{"compound": "Ge3N4", "space_group": "P31c", "system": "O substituting for N (site 3 of 4), 1 in 16", "method": "r2SCAN+rVV10", "remark": "doubtful", "net magnetic moment of the simulation cell (spin only) [μ_B]": 0.384, "maximum spin magnetic moment on a single atom [μ_B]": 0.038}
{"compound": "ScHf4AlN2", "space_group": "P-6m2", "method": "PBEsol", "E_form [eV per atom]": -1.05}
{"compound": "PbSi2N4", "space_group": "I-42d", "system": "Al substituting for Pb, 1 in 4", "method": "PBE", "maximum spin magnetic moment on a single atom [μ_B]": 0.061}
{"compound": "dilithium selenide (Li₂Se)", "space_group": "Immm", "system": "neutral interstitial Cu, (110) biaxial strain ε = +0.5%, 24-atom cell, Li-rich limit", "method": "PBE", "formation energy [eV]": 2.42}
{"compound": "ordered Si₀.₅Ge₀.₅C", "space_group": "P-4m2", "system": "(100) surface plane, 7.9-Å-thick slab passivated with hydrogen", "method": "LDA", "EA [eV]": 2.82}
{"compound": "lautite (CuAsS)", "system": "(010) surface plane, 3.8 Å slab", "method": "PBEsol", "ionization potential [eV]": 5.05}
{"compound": "BiSrSbO₆", "space_group": "P312", "method": "HSEsol", "remark": "doubtful: it includes the strain energy of another functional's geometry", "ΔH_mix relative to SrSb₂O₆ (P-31m) and SrBi₂O₆ (P-31m) [meV/atom]": 3.925}
{"compound": "Au-Cu-Sn compound AuCuSn₂", "space_group": "P3m1", "system": "Li on the Au site (site 2 of 3), 16.7% Li-doped", "method": "PBE", "density of states within about 0.4 eV of the Fermi energy [states/eV per atom]": 0.350}
{"compound": "TaMoN₂ (tantalum molybdenum nitride)", "space_group": "P-6", "method": "PET-OMat-S (machine-learned potential)", "second-order elastic constant C44 [GPa]": 142.1, "Poisson's ratio (Voigt–Reuss–Hill average)": 0.318}
{"compound": "B1 ytterbium monotelluride", "system": "(001) surface plane, 9.3 Å slab", "method": "r2SCAN+D4", "remark": "4f levels left out", "ionization potential [eV]": 4.89}
{"compound": "BiSnSbTe₄", "space_group": "C2/m", "system": "two-dimensional crystal, 1 monolayer", "method": "LDA", "ionization potential [eV]": 5.21}
{"compound": "Al₂Se₂ClBr", "space_group": "Pmm2", "system": "Sb on the Se site (site 1 of 2), -1.2% biaxial strain in the (001) plane (indexed on the ordered cell), 6.25% Sb doping", "method": "PBE+D3(BJ)", "unit-cell parameter a [angstrom]": 3.487, "b-axis lattice constant [angstrom]": 5.110, "unit-cell parameter c [angstrom]": 7.558, "mean dopant–neighbour distance over the 4 closest atoms [angstrom]": 2.680, "relative variation of the volume per atom [%]": 0.962}
{"compound": "Al-Cu compound AlCu", "system": "slab cut parallel to the (100) plane, thickness t ≈ 9 Å", "method": "PBE", "density of states within about 0.2 eV of the Fermi energy [states/eV per atom]": 0.348}
{"compound": "Ni-Cu-Al compound Ni₂Cu₃Al₅", "space_group": "P4/mmm", "method": "PBE", "unit-cell parameter a [angstrom]": 2.938, "unit-cell parameter c [angstrom]": 14.81, "crystallographic density D_x [g cm⁻³]": 5.752, "mean nearest-neighbour distance [angstrom]": 2.533, "shortest nearest-neighbor distance [angstrom]": 2.498}
{"compound": "MgCd2ZnS4", "space_group": "P3m1", "system": "Cu substituting for Zn, 1 in 4", "method": "optB88-vdW", "remark": "doubtful: the moment doesn't fit the electron count, so bands are partly filled on this k-mesh", "calculated largest E_g near the Fermi energy [eV]": 1.586, "calculated energy gap between occupied and unoccupied states [eV]": 0.000}
{"compound": "Th-Al compound ThAl₃", "space_group": "P6₃/mmc", "system": "neutral interstitial C, supercell of 24 atoms", "method": "r2SCAN+SOC", "density of states within about 0.4 eV of the Fermi energy [states/eV per atom]": 0.426}